Simulation summary

a free-standing (111) film of 5 cation layers cut from cubic P-43m HfO2, with 1 HF taken up on each face per 44 Å² cell by r2SCAN+rVV10 (remark: not checked against measurements; the film left that phase as it relaxed, and what it became depends on the search; the bare film was held to its symmetry) => ΔE per adsorbed HF with respect to the clean film (negative when adsorption is favored) -2.570 eV
free-standing Hf₀.₅Zr₀.₅O₂ slab (parent phase: polar orthorhombic Pca21, orientation: (011), cation layers: 8), polar axis c, Hf and Zr in alternate planes, with 2 × (OH⁻ added on the positive face and H⁺ added on the negative face) per 37 Å² cell by r2SCAN+rVV10 (remark: not checked against measurements; includes the effect of the field from its faces' net charge; rough, as the bare film leaves this phase) => formation energy per pair of surface charges from the clean film and H₂O (negative when energetically favoured) -1.133 eV